Calculated properties

Calculations on one H<sub>2</sub> molecule on unsupported monolayer h-BN containing a four-vacancy cluster (one N site and its three first neighbors) with substitutional O at its 6 edge sites (at the transition state for passing through) with HSE06-D3(BJ) on r²SCAN+rVV10 geometries yield a calculated HOMO–LUMO gap at the Γ point in a periodic sheet of 68 atoms of 5.86 eV.

Calculations on single hydrogen atom at an oxygen vacancy site in amorphous In-Sn-Zn oxide, cation ratio In:Sn:Zn = 1:1:1 (charge -1, with H bonded to In at 1.82 Å, In at 2.31 Å, and 2.55 Å from the nearest O) with r2SCAN (remark: a learned potential made the glass; this method's wavenumbers just missed their lab check) yield a frequency of the highest harmonic H mode of 1511 cm⁻¹ and a net charge on H by Bader partitioning of -0.44 e.

Calculations on an In atom (neighbours O at 2.15, 2.18, 2.18, 2.18 and 2.31 Å; H at 1.89 Å; nearest metal Ga at 3.02 Å; 1.89 Å from the defect) at interstitial H (charge -1; as H on metal; nearest metals In at 1.9 Å, In at 1.9 Å, Zn at 3.0 Å, Ga at 3.3 Å and In at 3.4 Å) in amorphous oxide with a metal composition of In:Ga:Zn = 2:2:1 with r2SCAN (remark: such values missed their lab check, which had only other elements; a learned potential made the glass; usually not the lowest form at this charge) yield a ¹¹⁵In C_Q of 101 MHz and a η<sub>Q</sub> of 0.29.

With harmonic transition-state theory on optB88-vdW//rev-vdW-DF2, we obtain for the bond scission of adsorbed Zn(C<sub>2</sub>H<sub>5</sub>)<sub>2</sub>F that gives Zn(C<sub>2</sub>H<sub>5</sub>)<sub>2</sub>* and F* on ruthenium (0001) (remark: the same calculation in rev-vdW-DF2 missed its lab check on barriers; only an estimate, as no saddle converged; a reactant or product has no intact minimum; further bonds break past the saddle) a log10 of the forward rate constant in s⁻¹ at 200 °C of 12.7, a log10 of the forward rate constant in s⁻¹ at 300 °C of 12.9 and a log10 of the forward rate constant in s⁻¹ at 400 °C of 13.1.

With r²SCAN on r²SCAN+rVV10 geometries, we obtain for a free-standing Hf<sub>0.5</sub>Zr<sub>0.5</sub>O<sub>2</sub> slab (parent phase: tetragonal P42/nmc, orientation: (101), cation layers: 5) (indexed on a 3.6 × 3.6 × 5.2 Å cell, Hf and Zr in alternate planes, with 5 H2O taken up on each face per 45 Å² cell) (remark: not checked against measurements) a ΔE vs. bulk m-phase (P21/c) and free H<sub>2</sub>O at 0 K of -43.6 meV per cation and an E(parent bulk) − E(monoclinic P21/c bulk) of 114.1 meV per cation.

With transition-state theory on rev-vdW-DF2//r²SCAN+rVV10, we obtain for tricarbonyl(cycloheptatriene)molybdenum adsorbed on bare C54-phase TiSi<sub>2</sub>(001) (1.57 nm² cell, gas at 10 Pa) (remark: not checked against measurements; a lower, reacted state exists; includes a rearrangement of the surface; the adsorbed molecule has a nearly broken bond; the slab has a lower form) a log10 of the equilibrium fractional coverage by the intact molecule at 250 °C, ignoring reactions of 0.0.

Calculations on an I atom (bonded to Hf) of intact adsorbed HfI4 on hydroxylated monoclinic HfO2(-111), with 2.3 terminal OH and 2.3 bridging OH per nm² (coverage 0.76 per nm²) with r²SCAN+rVV10 (remark: at best metastable, as a reacted form is lower; a bond of the surface opens) yield a bond distance R(I–Hf) of 2.77 Å and a Δz above the uppermost heavy atom of the adsorbate-free surface of 3.0 Å.

With LAK on r²SCAN geometries, we obtain for an O atom (bonded to 2 In and 2 Zn; 3.21 Å from the defect) at an O vacancy (charge +2; the missing O was bonded to 3 In and 1 Zn; nearest metals In at 2.4 Å, In at 2.4 Å, In at 2.4 Å, Zn at 2.9 Å and In at 3.2 Å) in amorphous oxide with a metal composition of In:Ga:Zn = 3:1:2 (remark: such values missed their lab check; a learned potential made the glass) a ¹⁷O NMR quadrupolar coupling parameter C_Q of -2.07 MHz.

With PBE0-D3(BJ)//ωB97X-D3(BJ), we obtain for the fragmentation of gaseous LaI<sub>2</sub>(OH) into LaI<sub>2</sub> and OH⁻ upon electron capture (remark: not checked against measurements) a thermochemical onset at 0 K of 3.79 eV.

With RPBE//r²SCAN+rVV10, we obtain for the etch step *IrCl2 + *Cl → IrCl3(g) (the Ir is an adatom, and takes Cl from the terrace) on Ir(111) with 3.9 Cl per nm² on its terrace (1.02 nm² cell) (remark: not checked against measurements; the open-shell product is less sure) an overall energy barrier, desorption included (largest energy rise from any state to any later state) of 2.62 eV.

With r2SCAN, we obtain for O bound to the Al vacancy in Mo<sub>3</sub>Al (No. 223) (remark: not checked against measurements) a base-10 logarithm of the number of vacancies per host atom needed to bind half of the oxygen atoms at 100 °C of -24.0, a base-10 logarithm of the number of vacancies per host atom needed to bind half of the oxygen atoms at 400 °C of -13.4 and a base-10 logarithm of the number of vacancies per host atom needed to bind half of the oxygen atoms at 800 °C of -8.4.

Calculations on the gas-phase dissociation TaOI⁺ → TaI⁺ + O with ωB97M-V//ωB97X-D3(BJ) (remark: not checked against measurements) yield a dissociation energy D_0 of 7.45 eV.

With r²SCAN+rVV10, we obtain for molybdenum (110) surface, bare before adsorption, with 3.6 × 10¹⁴ S atoms/cm² adsorbed (0.84 nm² cell) (remark: this method missed its lab check on level shifts) an E<sub>vac</sub> − E<sub>F</sub> of 4.92 eV and a ΔΦ relative to the unmodified surface of 0.26 eV.

With ωB97M-V without VV10//ωB97X-D3(BJ), we obtain for gaseous ZrCpCl (name: chloro(cyclopentadienyl)zirconium) a total dipole moment of 3.52 D.

With HSE06 ΔSCF on r²SCAN geometries, we obtain for an O atom (neighbours Zn at 2.04 Å (which has 4 O), Zn at 2.04 Å (5 O), In at 2.14 Å (6 O), In at 2.16 Å (6 O)) in a-InZnO (In:Zn = 1:3) (defect-free, quenched sample 3) (remark: not checked against measurements; a learned potential made the glass) a ΔE<sub>B</sub>(O 1s) with respect to the pristine-film O average of -0.15 eV.

Calculations on Au at an Ti site in a-Ti<sub>42</sub>C<sub>17</sub>N<sub>41</sub> (mean over sites) with RPBE on r²SCAN geometries (remark: not checked against measurements; a learned potential made the glass; some hops don't start from their lowest state; only 2 sites gave a value; sites were chosen for an easy hop of the host's atom) yield an energy barrier for hopping into an adjacent Ti vacancy of 0.21 eV.

Calculations on the capture of a free electron by vapor-phase CH<sub>3</sub>CHF<sub>2</sub> with dissociation to CHF<sub>2</sub>⁻ + CH<sub>3</sub> (parent molecule: 1,1-difluoroethane) with ωB97M-V//ωB97X-D3(BJ) (remark: not checked against measurements) yield a thermochemical onset at 0 K of 3.39 eV.

Calculations on the product complex of the gas-phase protolysis Ti(N(CH3)2)4 + CH3OH → Ti(N(CH3)2)3(CH3O) + HN(CH3)2 (singlet) with PW6B95-D3(BJ)//ωB97X-D3(BJ) (remark: not checked against measurements) yield a 298 K enthalpy referenced to the isolated reactants of -98.6 kJ mol⁻¹.

With DD-r²SCAN, we obtain for an oxygen divacancy (Vac<sub>O</sub>–Vac<sub>O</sub>) in sinoite (Si<sub>2</sub>N<sub>2</sub>O) (in its lowest form at each charge) (remark: not checked against measurements) a V<sub>rel</sub> (q = +2, E<sub>F</sub> = VBM) of -6.6 Å3, a relaxation volume ΔV<sub>rel</sub> of the +2 charge state, Fermi energy at the conduction band edge of 13.7 Å3, a change in formation energy per unit tensile biaxial strain in the (001) plane for charge state +2 with the Fermi level at the valence band maximum of 225 meV/% and a rate of change of formation energy with axial tensile strain, stress applied along [100] only, charge +2, electron chemical potential at the valence band maximum of 251 meV/%.

Calculations on ZrO<sub>2</sub>:(Y,F) in the polar Pca2₁ phase, 3.12% cation-site Y and 1.56% anion-site F (stress-free, one quasi-random Zr31YO63F cell) with HSE06 (remark: not checked against measurements) yield a calculated band gap (counting any defect levels) of 5.58 eV.

With transition-state theory on RPBE//r²SCAN+rVV10, we obtain for the reaction PH2C(CH3)3(g) → PHC(CH3)3* + H* (dissociative adsorption) at two bonded surface atoms (bare Ge and bare Ge) on otherwise H-terminated Ge(110) (1.36 nm² cell) (remark: r2SCAN+rVV10 missed its lab check on barriers) a log₁₀ of the first-order rate constant for reaction from the adsorbed state, in s⁻¹, at 300 °C of 5.5, a log₁₀ of the first-order rate constant for reaction from the adsorbed state, in s⁻¹, at 400 °C of 6.6 and a log₁₀ of the first-order rate constant for reaction from the adsorbed state, in s⁻¹, at 500 °C of 7.4.

With harmonic transition-state theory on rev-vdW-DF2, we obtain for the reaction AlH2* → AlH* + H* on Al-terminated γ-TiAl(110) (remark: this method missed its lab check on barriers; no saddle was found on the path) a log10 of the forward rate constant in s⁻¹ at 200 °C of 13.0, a log10 of the forward rate constant in s⁻¹ at 300 °C of 13.1, a log10 of the forward rate constant in s⁻¹ at 400 °C of 13.1 and a lg(k<sub>rev</sub>/s⁻¹) at 300 °C, site-normalised, unit coverages of 7.9.

With ωB97X-D3(BJ), we obtain for the transition state of the gas-phase ligand exchange Ir(acac)(CO)2 + SiH2I2 → IrI(CO)2 + SiH2IOC(CH3)(CHC(CH3)(O)) (singlet path, step 1 of 2; acac: acetylacetonate) a Si–O distance (bond formed in the reaction) of 2.00 Å and a Mayer bond order of the new Si–O bond made by the reaction of 0.42.

With HSE06, we obtain for the nitrogen-on-oxygen substitutional defect in amorphous indium-gallium-zinc oxide (In:Ga:Zn molar ratio of 3:1:1) (at an O site originally bonded to In at 2.10 Å, In at 2.18 Å, In at 2.23 Å, In at 2.40 Å) (remark: a learned potential made the glass; not checked against measurements, and a related check on crystals missed; the RPA puts such levels lower in energy; one site in one model) an E<sub>CBM</sub> - E(1+/1-) of 1.10 eV.

With PBE0-D3(BJ)/SMD//B3LYP-D4, we obtain for the aqueous cleavage of the Si-C bond of SiF3-CH3 (a cluster model of a low-k organosilicate) by water (no further explicit waters, etchant at 1 mol/L, direct path with no adduct) (remark: this method missed its lab check) a complexation free energy at 25 °C (reactant complex minus separated reactants) of 13.1 kJ mol⁻¹, a Gibbs energy of the transition state relative to the separated reactants (Si-O forms, Si-C breaks and H transfer, 25 °C) of 187.2 kJ/mol and a ΔG(separated reactants → product complex) at 25 °C of -55.1 kJ mol⁻¹.

With LAK on r²SCAN geometries, we obtain for a Zn atom (bonded to 4 O; 2.58 Å from the defect) at an O vacancy holding two H (charge +2; as one H on metal and a hydroxyl; the missing O was bonded to 1 Ga and 3 Zn; nearest metals Zn at 1.8 Å, Zn at 1.9 Å, Zn at 2.7 Å, Ga at 3.1 Å and In at 3.4 Å) in amorphous InGaZnO<sub>4</sub> (remark: such values missed their lab check; a learned potential made the glass) a nuclear quadrupole coupling constant C_Q of ⁶⁷Zn of 37.0 MHz.

Calculations on electron-induced dipolar dissociation (DD) of an isolated ZrS molecule into Zr⁺ and S⁻ with r²SCAN-D4//ωB97X-D3(BJ) (remark: not checked against measurements; a ground state's spin is unsure; an atom's spin-orbit lowering may be too small) yield a thermochemical onset at 0 K of 10.08 eV.

With r²SCAN+rVV10, we obtain for monoclinic (P21/c) ZrO2 with Ge on 12.5% of the cation sites, with the dopants filling adjacent cation planes in turn, normal to the polar phase's a axis (stress-free, Zr28Ge4O64 cell) (remark: not checked against measurements) a bulk modulus (Voigt–Reuss–Hill average) of 217 GPa and a Hill shear modulus, G<sub>H</sub> of 88 GPa.

Calculations on one carbon atom incorporated at the ruthenium lattice site 4.2 Å below the ruthenium/silicon-terminated (110) surface of RuSi with the CsCl-type structure (C relaxes off the site) with rev-vdW-DF2 yield a C z-coordinate relative to the top atoms of the clean slab (positive towards vacuum) of -3.15 Å, a C displacement from the ideal lattice site of 2.09 Å, a nearest-neighbor C–Si distance of 1.80 Å, a nearest-neighbor C–Ru distance of 2.09 Å, an atoms-in-molecules (AIM) charge of carbon of -1.77 e and a Δr<sub>max</sub> (host atoms) of 0.38 Å.

Calculations on F substituting for O in an orthorhombic Hf<sub>0.5</sub>Zr<sub>0.5</sub>O<sub>2</sub> stack between TiN(111) electrodes with 5.6 nm⁻² excess O (1.3 Å from the electrode's outer plane at interface 2, at a site bonded to 3 Ti + 1 Zr, 6.3×10¹³ per cm²) with PBEsol (remark: one site in one model; the oxide holds a little charge at the Fermi level; only its sign was checked against measurements) yield a change in the barrier to electrons at the gate electrode (positive when the effective work function goes up) of -0.05 eV.

Calculations on HCl adsorbate on the clean (0001) surface of rhenium (coverage 0.95 per nm², intact) with r²SCAN+rVV10 (remark: at best metastable, as a reacted form is lower in r2SCAN+rVV10) yield a net Bader charge of the adsorbate of 0.02 e and a work function change upon adsorption of -0.46 eV.

With LAK + Boltzmann transport with a constant mean free path, we obtain for TiCuGe (No. 62) (r2SCAN structure, axes b < a < c) (remark: not checked against measurements) a transverse orbital magnetoresistance ratio averaged over three axes for field times mean free path of 100 T nm of 1.7 %, a transverse orbital magnetoresistance ratio averaged over three axes for field times mean free path of 1000 T nm of 46 %, an orbital LMR at B × MFP = 100 T nm (mean of three axes) of 1.1 % and an orbital LMR at B × MFP = 1000 T nm (mean of three axes) of 27 %.